half-Heusler ScRhTe
functional: GGA-PBEsol
remark: without LO-TO splitting
maximum zone-center phonon frequency (no LO-TO splitting): 226 cm⁻¹

Mg2Cd4TeSSe4 in No. 12
functional: GGA-PBEsol
lowest zone-centre optic mode frequency (negative when imaginary): -39.82 cm⁻¹

Ga3Al4Sb7 in No. 119
functional: HSE
CBM effective mass: 0.10 m_0

PbMoF6 in No. 148
functional: PET-OMat-S (machine-learned potential)
average volume per atom: 20.5 Å³ per atom

CaHfCu2 in No. 123
functional: GGA-PBEsol
bulk modulus K: 75 GPa

Mg4CdZnO6 in P-3m1, -2.4% uniaxial strain along [0001]
functional: r²SCAN
strain energy: 5.500 meV per atom
axial stress under uniaxial loading (tensile positive): -7.097 GPa

K4CaSnSe2Te2 in No. 6
functional: r²SCAN
mass density: 2.936 g/cm³
nearest-neighbor distance averaged over all atoms: 2.955 Å
lattice parameter a: 9.492 Å
unit-cell edge length b: 4.595 Å
c: 9.652 Å
conventional unit-cell parameter β: 101.9 °

NbMo2C in No. 63
functional: HSE
heat of formation: -0.07 eV per atom

W2GeSi3 in No. 38
functional: GGA-PBEsol
density of states within about 0.2 eV of the Fermi energy: 0.114 states/eV per atom
unscreened plasma energy averaged over polarisation directions: 2.745 eV
⟨ρλ⟩ (orientational average): 45.10 10⁻¹⁶ Ω m²

Al7N3Sb4 in No. 146
functional: HSE
lowest zone-centre optic mode frequency (negative when imaginary): 80.79 cm⁻¹

BAl4PSb4 in No. 160
functional: r2SCAN+SOC
heat of formation: -0.10 eV per atom

In2Ga2AsP2Sb in No. 3, (100) plane strained biaxially by -1%
functional: r²SCAN
distance from In to its farthest first-shell neighbor: 2.722 Å
relative change in the (100) interplanar spacing: 0.970 %

SrNiAgZn2 in No. 63
functional: MACE-MPA-0 (machine-learned potential)
lowest zone-centre optic mode frequency (negative when imaginary): 54.33 cm⁻¹

MgRh2AgB in No. 123
functional: HSE
heat of formation: -0.36 eV per atom

Cu7Ge in No. 225, sheared by +1.5% between the [110] and [001] axes
functional: GGA-PBEsol
ρ(300 K): 5.9 μΩ cm

Ga3P2As in No. 119, -3% (001) biaxial strain, out-of-plane dimension fixed
functional: PET-OMat-S (machine-learned potential)
lowest zone-centre optic mode frequency (negative when imaginary): 73.07 cm⁻¹

ScInN2 in No. 166, at 15 GPa
functional: HSE
theoretical minimum vertical band gap: 4.279 eV

Ca2CdZnSe4 in No. 38
functional: GGA-PBEsol
polycrystalline shear wave velocity: 1.077 km/s
ΘD (elastic): 118.3 K

Sr2HfPtO6 in C2/m, -1.5% biaxial strain in the (001) plane
functional: HSE
theoretical bandgap energy: 3.49 eV

Li2SrI4 in No. 12
functional: GGA-PBEsol
theoretical minimum vertical band gap: 3.967 eV

La2Rh in No. 164
functional: PET-OMat-S (machine-learned potential)
average volume per atom: 33.8 Å³ per atom

Lu2Hf2O5Se2 in I4/mmm
functional: LDA
average volume per atom: 16.0 Å³ per atom

SrNiSeO6 in No. 149, at 2 GPa
functional: HSE
theoretical bandgap energy: 3.13 eV

Ca2NH in P-3m1
functional: LAK
heat of formation: -0.81 eV per atom